r²SCAN predicts that Si2BAs (space group I-42d) (remark: without LO-TO splitting) has a top zone-centre optical mode of 752 cm⁻¹.